Simulation summary

Q: What does DFT (PBEsol) give for body-centered tetragonal In?
A: The electronic DOS in a window of about ±0.2 eV centered on the Fermi energy is 0.448 states/eV per atom and the mean Fermi velocity ⟨v_F⟩ is 15.12 10⁵ m/s.